Calculated properties

r²SCAN gives tetragonal TmRhSi3 in I4mm a density of 7.16 g cm⁻³, an energy relative to the most stable decomposition products of 35 meV atom⁻¹ and a DOS at the Fermi level of 0.27 per eV per atom.

HSE predicts that orthorhombic Li4MgTe3 in Ibca has a computed electronic band gap of 3.33 eV.